DFT results

We ran DFT (PBEsol) on a (110) slab of AuAg6Zn2 (ca. 11 Å thick, in the ordered crystal's own setting, outermost Ag sites occupied by In) and found that its theoretical band gap is 0.00 eV. When the (001) Nb6Mo5Ge surface (Immm) (13.5 Å thick) is calculated with HSE03, the theoretical band gap is 0.00 eV. When BaYBi (I4/mmm) is calculated with HSEsol, the theoretical band gap is 0.00 eV. When the (010) MnCo2 surface (Cmcm) (6.3 Å thick) is calculated with PBEsol+DMFT, the theoretical band gap is 0.00 eV. When Pt2NiTe6 (P-31m) is calculated with LAK, the theoretical band gap is 0.00 eV. When the (11-20) FrLuSe2 surface (R-3m) (10.3 Å thick) is calculated with HSE12s, the theoretical band gap is 2.52 eV. We ran DFT-LDA on the (100) Cu2InSn surface (Pmmn) (8.2 Å thick) and found that its theoretical band gap is 0.00 eV. We ran HSE06 hybrid DFT on RhAl2Cu2 (P4/m) and found that its theoretical band gap is 0.00 eV. When a (11-20) slab of YbZnSn (approx. thickness 9 Å, Si instead of the outermost Sn) is calculated with HSE06 hybrid DFT, the theoretical band gap is 0.00 eV. When the (100) surface of CsRbBr2F2 (I4mm) (8.3 Å film) is calculated with HSE06 hybrid DFT, the theoretical band gap is 3.07 eV. When the (110) surface of Li4UO5 (I4/m) (14.2 Å film) is calculated with r2SCAN meta-GGA, the theoretical band gap is 2.26 eV. When SrZrPdTe3 (P21/m) is calculated with HSE06 hybrid DFT, the theoretical band gap is 0.00 eV.